HSE06 predicts that Ta in an interstitial position in 4H-SiC in P6_3mc, hexagonal (4H polytype, charge 0, spin 1/2, about C3v symmetry, nucleus: Ta with 6 C at 2.19 to 2.36 Å and 6 Si at 2.25 to 2.48 Å, part of the defect and with the most spin) (remark: transition-metal guests' couplings missed their lab check; much of the isotropic part may be the PAW potential's error; the PAW potential made test molecules' isotropic parts too large; the orbital term is left out, and may be large; the isotropic part lacks core polarization; in a test radical the isotropic part was over 25% off the all-electron value) has an A(¹⁸¹Ta) principal component (smallest in magnitude) of -93.0 MHz, an A(¹⁸¹Ta) principal component (intermediate in magnitude) of -182 MHz and a ¹⁸¹Ta hyperfine tensor principal value of largest magnitude of -182 MHz.
HSE06 gives interstitial Ta in diamond cubic Si in Fd-3m (charge +2, spin 3/2, about Td symmetry, nucleus: Ta with 10 Si at 2.49 to 2.79 Å, part of the defect and with the most spin) (remark: transition-metal guests' couplings missed their lab check; sensitive to the k-mesh; much of the isotropic part may be the PAW potential's error; the PAW potential made test molecules' isotropic parts too large; the orbital term is left out, and may be large; the isotropic part lacks core polarization; in a test radical the isotropic part was over 25% off the all-electron value) an A(¹⁸¹Ta) principal component (smallest in magnitude) of -97.1 MHz, an A(¹⁸¹Ta) principal component (intermediate in magnitude) of -97.1 MHz and a ¹⁸¹Ta hyperfine tensor principal value of largest magnitude of -97.1 MHz.